First-principles data

BeHg6Te7 (space group R3) / DFT-r2SCAN / isotropic shear modulus μ (Hill approximation) 15.49 GPa / aggregate Young's modulus Y (VRH) 41.33 GPa / c11 66.27 GPa / c12 31.10 GPa / c13 27.05 GPa / c33 71.41 GPa